Calculated properties

Task: estimate the DFT (r2SCAN) result for an In atom (bonded to 4 O and 1 H; to 5 O without the defect; 2.03 Å from the defect) at an O vacancy holding one H (charge +1; as H on metal; the missing O was bonded to 2 In and 2 Zn; nearest metals Zn at 2.0 Å, Zn at 2.0 Å, In at 2.2 Å, In at 2.9 Å and Zn at 3.2 Å) in amorphous In-Zn oxide (In:Zn = 1:5) (remark: not checked against measurements; a learned potential made the glass; without the cell's charged background, about 0.2 eV higher per unit of positive charge; with the core hole its sign may differ).
Answer: initial-state In 1s core-level shift (CLS) from the mean In binding energy in the defect-free film 0.63 eV and change in the atom's initial-state In 1s binding energy on introducing the defect 0.24 eV

Q: What does DFT (r2SCAN) give for an In atom (bonded to 6 O; 3.41 Å from the defect) at interstitial H (charge -1; as H on metal; nearest metals In at 1.9 Å, In at 2.0 Å, In at 2.9 Å, In at 3.3 Å and In at 3.4 Å) in In₂O₃ in the amorphous phase (remark: not checked against measurements; a learned potential made the glass; the structure isn't a minimum in HSE06; usually not the lowest form at this charge; without the cell's charged background, about 0.2 eV higher per unit of positive charge; with the core hole its sign may differ)?
A: The initial-state In 1s core-level shift (CLS) from the mean In binding energy in the defect-free film is 0.20 eV and the change in the atom's initial-state In 1s binding energy on introducing the defect is -0.12 eV.

Q: What does DFT (r2SCAN) give for an In atom (bonded to 6 O; 3.53 Å from the defect) at an O vacancy (charge 0; the missing O was bonded to 1 In and 2 Ga; nearest metals In at 1.5 Å, Ga at 1.6 Å, Ga at 2.4 Å, Zn at 2.7 Å and In at 3.4 Å) in amorphous mixed oxide of indium, gallium and zinc in the atomic proportions 3:1:1 (remark: not checked against measurements; a learned potential made the glass; with the core hole its sign may differ)?
A: The initial-state In 1s core-level shift (CLS) from the mean In binding energy in the defect-free film is 0.07 eV and the change in the atom's initial-state In 1s binding energy on introducing the defect is 0.14 eV.

Task: estimate the DFT (r2SCAN) result for an In atom (bonded to 5 O; 3.53 Å from the defect) at an O vacancy (charge +2; the missing O was bonded to 1 In and 2 Ga; nearest metals Ga at 2.1 Å, Ga at 2.2 Å, In at 2.3 Å, Ga at 3.2 Å and In at 3.5 Å) in indium gallium oxide (amorphous, 2 In per 1 Ga) (remark: not checked against measurements; a learned potential made the glass; without the cell's charged background, about 0.2 eV higher per unit of positive charge; with the core hole its sign may differ).
Answer: initial-state In 1s core-level shift (CLS) from the mean In binding energy in the defect-free film -0.17 eV and change in the atom's initial-state In 1s binding energy on introducing the defect 0.21 eV

Q: What does DFT (r2SCAN) give for an In atom (bonded to 6 O; 3.76 Å from the defect) at an O vacancy holding one H (charge +1; as H on metal; the missing O was bonded to 2 In and 1 Ga; nearest metals In at 2.0 Å, Ga at 2.0 Å, In at 2.1 Å, Ga at 3.2 Å and Zn at 3.6 Å) in amorphous mixed oxide of indium, gallium and zinc in the atomic proportions 2:1:2 (remark: not checked against measurements; a learned potential made the glass; includes a lasting rearrangement of the glass; without the cell's charged background, about 0.2 eV higher per unit of positive charge; with the core hole its sign may differ)?
A: The initial-state In 1s core-level shift (CLS) from the mean In binding energy in the defect-free film is -0.09 eV and the change in the atom's initial-state In 1s binding energy on introducing the defect is 0.07 eV.

Q: What does DFT (r2SCAN) give for an In atom (bonded to 5 O; 2.45 Å from the defect) at interstitial H (charge -1; as a hydroxyl; nearest metals In at 2.4 Å, In at 2.5 Å, Zn at 2.6 Å, Zn at 2.8 Å and In at 3.0 Å) in indium zinc oxide (amorphous, 1 In per 3 Zn) (remark: not checked against measurements; a learned potential made the glass; it may ionize in a larger cell; metals trap two of the electrons, and in HSE06 such forms are almost never as stable as charge +1; without the cell's charged background, about 0.2 eV higher per unit of positive charge; with the core hole its sign may differ)?
A: The initial-state In 1s core-level shift (CLS) from the mean In binding energy in the defect-free film is -0.23 eV and the change in the atom's initial-state In 1s binding energy on introducing the defect is 0.12 eV.

Q: What does DFT (r2SCAN) give for an In atom (bonded to 6 O; 3.29 Å from the defect) at an O vacancy with one H 3.5 Å away (charge -1; as H on metal; the missing O was bonded to 1 Ga and 3 Zn; the metals nearest to the vacant site are Zn at 1.5 Å, Ga at 1.7 Å, Zn at 2.0 Å, In at 3.3 Å and Ga at 3.5 Å) in amorphous In-Ga-Zn oxide (In:Ga:Zn = 3:2:1) (remark: not checked against measurements; a learned potential made the glass; metals trap two of the electrons, and in HSE06 such forms are almost never as stable as charge +1; without the cell's charged background, about 0.2 eV higher per unit of positive charge; with the core hole its sign may differ)?
A: The initial-state In 1s core-level shift (CLS) from the mean In binding energy in the defect-free film is 0.49 eV and the change in the atom's initial-state In 1s binding energy on introducing the defect is 0.17 eV.

Task: estimate the DFT (r2SCAN) result for an In atom (bonded to 5 O; to 4 O without the defect; 2.70 Å from the defect) at an O vacancy holding two H (charge +2; as one H on metal and a hydroxyl; the missing O was bonded to 4 In; nearest metals In at 2.1 Å, In at 2.3 Å, In at 2.5 Å, In at 2.6 Å and Ga at 3.3 Å) in amorphous mixed oxide of indium, gallium and zinc in the atomic proportions 4:1:1 (remark: not checked against measurements; a learned potential made the glass; without the cell's charged background, about 0.2 eV higher per unit of positive charge; with the core hole its sign may differ).
Answer: initial-state In 1s core-level shift (CLS) from the mean In binding energy in the defect-free film 0.29 eV and change in the atom's initial-state In 1s binding energy on introducing the defect 0.29 eV

Q: What does DFT (r2SCAN) give for an In atom (with a share of the trapped electrons; neighbours O at 2.11, 2.13, 2.26, 2.42 and 2.47 Å; nearest metal In at 2.79 Å; 2.28 Å from the defect) at an O vacancy holding one H (charge -1; as H on metal; the missing O was bonded to 3 In and 1 Zn; nearest metals In at 1.8 Å, In at 2.1 Å, Zn at 2.2 Å, In at 2.3 Å and Ga at 3.2 Å) in amorphous mixed oxide of indium, gallium and zinc in the atomic proportions 2:1:1 (remark: not checked against measurements; a learned potential made the glass; it may ionize in a larger cell; metals trap two of the electrons, and in HSE06 such forms are almost never as stable as charge +1; without the cell's charged background, about 0.2 eV higher per unit of positive charge; with the core hole its sign may differ)?
A: The initial-state In 1s core-level shift (CLS) from the mean In binding energy in the defect-free film is 0.00 eV and the change in the atom's initial-state In 1s binding energy on introducing the defect is 0.37 eV.

Task: estimate the DFT (r2SCAN) result for an In atom (bonded to 5 O and 1 H; to 6 O without the defect; 2.08 Å from the defect) at an O vacancy holding one H (charge +1; as H on metal; the missing O was bonded to 2 In and 2 Zn; nearest metals Zn at 1.9 Å, In at 2.1 Å, Zn at 2.6 Å, In at 3.0 Å and In at 3.6 Å) in indium zinc oxide (amorphous, 1 In per 1 Zn) (remark: not checked against measurements; a learned potential made the glass; without the cell's charged background, about 0.2 eV higher per unit of positive charge; with the core hole its sign may differ).
Answer: initial-state In 1s core-level shift (CLS) from the mean In binding energy in the defect-free film 0.22 eV and change in the atom's initial-state In 1s binding energy on introducing the defect 0.29 eV

Q: What does DFT (r2SCAN) give for an In atom (bonded to 6 O; 3.07 Å from the defect) at an O vacancy holding two H (charge +2; as one H on metal and a hydroxyl; the missing O was bonded to 3 Ga; nearest metals Ga at 1.8 Å, Ga at 2.3 Å, Ga at 2.7 Å, Ga at 3.0 Å and Ga at 3.0 Å) in amorphous In-Ga oxide (In:Ga = 1:2) (remark: not checked against measurements; a learned potential made the glass; without the cell's charged background, about 0.2 eV higher per unit of positive charge; with the core hole its sign may differ)?
A: The initial-state In 1s core-level shift (CLS) from the mean In binding energy in the defect-free film is 0.33 eV and the change in the atom's initial-state In 1s binding energy on introducing the defect is -0.04 eV.

Q: What does DFT (r2SCAN) give for an In atom (bonded to 6 O; 3.75 Å from the defect) at an O vacancy holding one H (charge +1; as H on metal; the missing O was bonded to 1 In and 3 Zn; nearest metals Zn at 1.7 Å, Zn at 2.0 Å, Zn at 2.3 Å, In at 2.8 Å and In at 3.1 Å) in indium zinc oxide (amorphous, 1 In per 2 Zn) (remark: not checked against measurements; a learned potential made the glass; includes a lasting rearrangement of the glass; without the cell's charged background, about 0.2 eV higher per unit of positive charge; with the core hole its sign may differ)?
A: The initial-state In 1s core-level shift (CLS) from the mean In binding energy in the defect-free film is -0.32 eV and the change in the atom's initial-state In 1s binding energy on introducing the defect is -0.01 eV.

Q: What does DFT (r2SCAN) give for an In atom (bonded to 5 O and 1 H; to 5 O without the defect; 1.88 Å from the defect) at interstitial H (charge -1; as H on metal; nearest metals In at 1.8 Å, In at 1.9 Å, In at 3.0 Å, In at 3.1 Å and In at 3.1 Å) in indium gallium oxide (amorphous, 3 In per 1 Ga) (remark: not checked against measurements; a learned potential made the glass; usually not the lowest form at this charge; without the cell's charged background, about 0.2 eV higher per unit of positive charge; with the core hole its sign may differ)?
A: The initial-state In 1s core-level shift (CLS) from the mean In binding energy in the defect-free film is -0.15 eV and the change in the atom's initial-state In 1s binding energy on introducing the defect is -0.27 eV.

Q: What does DFT (r2SCAN) give for an In atom (bonded to 5 O; to 6 O without the defect; 2.72 Å from the defect) at an O vacancy holding two H (charge +2; as one H on metal and a hydroxyl; the missing O was bonded to 1 In, 1 Ga and 1 Zn; nearest metals Ga at 2.1 Å, Zn at 2.2 Å, In at 2.7 Å, Ga at 2.8 Å and Zn at 3.1 Å) in amorphous mixed oxide of indium, gallium and zinc in the atomic proportions 1:4:1 (remark: not checked against measurements; a learned potential made the glass; without the cell's charged background, about 0.2 eV higher per unit of positive charge; with the core hole its sign may differ)?
A: The initial-state In 1s core-level shift (CLS) from the mean In binding energy in the defect-free film is 0.60 eV and the change in the atom's initial-state In 1s binding energy on introducing the defect is 0.32 eV.

Task: estimate the DFT (r2SCAN) result for an In atom (bonded to 5 O and 1 H; to 6 O without the defect; 1.96 Å from the defect) at an O vacancy holding two H (charge 0; as two H on metals; the missing O was bonded to 3 In and 1 Zn; nearest metals In at 2.0 Å, In at 2.1 Å, Zn at 2.5 Å, In at 2.6 Å and Zn at 3.2 Å) in amorphous mixed oxide of indium, gallium and zinc in the atomic proportions 2:1:3 (remark: not checked against measurements; a learned potential made the glass; with the core hole its sign may differ).
Answer: initial-state In 1s core-level shift (CLS) from the mean In binding energy in the defect-free film 0.33 eV and change in the atom's initial-state In 1s binding energy on introducing the defect 0.21 eV

Q: What does DFT (r2SCAN) give for an In atom (bonded to 5 O and 1 H; to 5 O without the defect; 1.87 Å from the defect) at an O vacancy holding one H (charge +1; as H on metal; the missing O was bonded to 1 In and 2 Zn; nearest metals Zn at 1.9 Å, In at 1.9 Å, Zn at 1.9 Å, Ga at 3.5 Å and Ga at 3.7 Å) in amorphous mixed oxide of indium, gallium and zinc in the atomic proportions 1:2:1 (remark: not checked against measurements; a learned potential made the glass; includes a lasting rearrangement of the glass; without the cell's charged background, about 0.2 eV higher per unit of positive charge; with the core hole its sign may differ)?
A: The initial-state In 1s core-level shift (CLS) from the mean In binding energy in the defect-free film is 0.36 eV and the change in the atom's initial-state In 1s binding energy on introducing the defect is 0.06 eV.

Q: What does DFT (r2SCAN) give for an In atom (bonded to 5 O and 1 H; to 6 O without the defect; 2.05 Å from the defect) at an O vacancy holding two H (charge 0; as two H on metals; the missing O was bonded to 3 In; nearest metals In at 2.0 Å, In at 2.1 Å, In at 2.2 Å, In at 3.3 Å and Zn at 3.3 Å) in amorphous In-Zn oxide (In:Zn = 5:1) (remark: not checked against measurements; a learned potential made the glass; with the core hole its sign may differ)?
A: The initial-state In 1s core-level shift (CLS) from the mean In binding energy in the defect-free film is 0.01 eV and the change in the atom's initial-state In 1s binding energy on introducing the defect is 0.66 eV.

Q: What does DFT (r2SCAN) give for an In atom (bonded to 6 O; 3.74 Å from the defect) at an O vacancy holding two H (charge 0; as two H on metals; the missing O was bonded to 1 In and 2 Ga; nearest metals Ga at 2.0 Å, In at 2.0 Å, Ga at 2.4 Å, Ga at 3.0 Å and Ga at 3.2 Å) in indium gallium oxide (amorphous, 1 In per 5 Ga) (remark: not checked against measurements; a learned potential made the glass; with the core hole its sign may differ)?
A: The initial-state In 1s core-level shift (CLS) from the mean In binding energy in the defect-free film is -0.26 eV and the change in the atom's initial-state In 1s binding energy on introducing the defect is -0.16 eV.

Q: What does DFT (r2SCAN) give for an In atom (bonded to 6 O; 2.61 Å from the defect) at interstitial H (charge -1; as a hydroxyl; nearest metals Ga at 2.3 Å, In at 2.6 Å, In at 2.8 Å, In at 2.8 Å and Ga at 3.0 Å) in amorphous mixed oxide of indium, gallium and zinc in the atomic proportions 3:1:2 (remark: not checked against measurements; a learned potential made the glass; it may ionize in a larger cell; metals trap two of the electrons, and in HSE06 such forms are almost never as stable as charge +1; without the cell's charged background, about 0.2 eV higher per unit of positive charge; with the core hole its sign may differ)?
A: The initial-state In 1s core-level shift (CLS) from the mean In binding energy in the defect-free film is 0.08 eV and the change in the atom's initial-state In 1s binding energy on introducing the defect is -0.02 eV.

Q: What does DFT (r2SCAN) give for an In atom (bonded to 6 O; 2.64 Å from the defect) at interstitial H (charge +1; as a hydroxyl; nearest metals In at 2.6 Å, In at 2.6 Å, In at 2.7 Å, Zn at 2.8 Å and Zn at 2.9 Å) in indium zinc oxide (amorphous, 2 In per 1 Zn) (remark: not checked against measurements; a learned potential made the glass; without the cell's charged background, about 0.2 eV higher per unit of positive charge; with the core hole its sign may differ)?
A: The initial-state In 1s core-level shift (CLS) from the mean In binding energy in the defect-free film is 0.20 eV and the change in the atom's initial-state In 1s binding energy on introducing the defect is 0.27 eV.

Q: What does DFT (r2SCAN) give for an In atom (bonded to 5 O; to 6 O without the defect; 2.78 Å from the defect) at an O vacancy holding one H (charge -1; as H on metal; the missing O was bonded to 1 In, 2 Ga and 1 Zn; nearest metals Ga at 1.6 Å, Ga at 1.8 Å, Zn at 2.5 Å, In at 2.8 Å and Ga at 3.3 Å) in amorphous mixed oxide of indium, gallium and zinc in the atomic proportions 2:3:1 (remark: not checked against measurements; a learned potential made the glass; metals trap two of the electrons, and in HSE06 such forms are almost never as stable as charge +1; without the cell's charged background, about 0.2 eV higher per unit of positive charge; with the core hole its sign may differ)?
A: The initial-state In 1s core-level shift (CLS) from the mean In binding energy in the defect-free film is 0.19 eV and the change in the atom's initial-state In 1s binding energy on introducing the defect is -0.04 eV.

Task: estimate the DFT (r2SCAN) result for an In atom (neighbours O at 2.10, 2.11, 2.16, 2.20, 2.40 and 2.48 Å; nearest metal Ga at 2.86 Å) in amorphous mixed oxide of indium, gallium and zinc in the atomic proportions 1:1:4 (defect-free, quenched sample 6) (remark: not checked against measurements; a learned potential made the glass).
Answer: initial-state In 1s core-level shift (CLS) from the mean In binding energy in the defect-free film -0.20 eV

Q: What does DFT (r2SCAN) give for an In atom (bonded to 5 O; to 6 O without the defect; 2.37 Å from the defect) at an O vacancy with one H 4.1 Å away (charge -1; as H on metal; the missing O was bonded to 2 Ga and 1 Zn; the metals nearest to the vacant site are In at 2.0 Å, In at 2.1 Å, In at 2.4 Å, Ga at 2.8 Å and Ga at 3.5 Å) in InGaZnO₄ in the amorphous phase (remark: not checked against measurements; a learned potential made the glass; it may ionize in a larger cell; metals trap two of the electrons, and in HSE06 such forms are almost never as stable as charge +1; without the cell's charged background, about 0.2 eV higher per unit of positive charge; with the core hole its sign may differ)?
A: The initial-state In 1s core-level shift (CLS) from the mean In binding energy in the defect-free film is 0.26 eV and the change in the atom's initial-state In 1s binding energy on introducing the defect is 0.17 eV.

Q: What does DFT (r2SCAN) give for an In atom (with a share of the trapped electrons; neighbours O at 2.11, 2.19 and 2.19 Å; nearest metal Zn at 2.60 Å; 2.87 Å from the defect) at interstitial H (charge -1; as a hydroxyl; nearest metals Ga at 2.5 Å, Zn at 2.7 Å, Ga at 2.8 Å, Zn at 2.9 Å and In at 2.9 Å) in amorphous mixed oxide of indium, gallium and zinc in the atomic proportions 1:3:6 (remark: not checked against measurements; a learned potential made the glass; metals trap two of the electrons, and in HSE06 such forms are almost never as stable as charge +1; includes a lasting rearrangement of the glass; without the cell's charged background, about 0.2 eV higher per unit of positive charge; with the core hole its sign may differ)?
A: The initial-state In 1s core-level shift (CLS) from the mean In binding energy in the defect-free film is -0.01 eV and the change in the atom's initial-state In 1s binding energy on introducing the defect is 0.43 eV.